Simulation summary

[DFT (PBEsol)] cubic Ga5O12Pr3 in Ia-3d: pressure derivative of the average refractive index (dn/dP) = -1.38 10⁻³ per GPa, maximum stress-optic constant C = 3.66 per TPa, highest AO figure of merit for longitudinal acoustic waves = 0.81 10⁻¹⁵ s³/kg, max. Brillouin FOM (n⁷p²/ρv) = 6.1 10⁻⁹ m² s/kg
[r2SCAN+rVV10] cubic AlF6NaTl2 in Fm-3m: pressure derivative of the average refractive index (dn/dP) = 8.61 10⁻³ per GPa, maximum stress-optic constant C = 5 per TPa, highest AO figure of merit for longitudinal acoustic waves = 5.32 10⁻¹⁵ s³/kg, max. Brillouin FOM (n⁷p²/ρv) = 51.3 10⁻⁹ m² s/kg
[r2SCAN+rVV10] trigonal BBr2H4Tl3 in P3m1: pressure derivative of the average refractive index (dn/dP) = 51.90 10⁻³ per GPa, maximum stress-optic constant C = 185.5 per TPa, highest AO figure of merit for longitudinal acoustic waves = 213.04 10⁻¹⁵ s³/kg, max. Brillouin FOM (n⁷p²/ρv) = 1975.8 10⁻⁹ m² s/kg
[r2SCAN+rVV10] monoclinic ordered SrGeSe0.25S1.75 in P21: pressure derivative of the average refractive index (dn/dP) = 43.56 10⁻³ per GPa, maximum stress-optic constant C = 44.18 per TPa, highest AO figure of merit for longitudinal acoustic waves = 170.88 10⁻¹⁵ s³/kg, max. Brillouin FOM (n⁷p²/ρv) = 8678 10⁻⁹ m² s/kg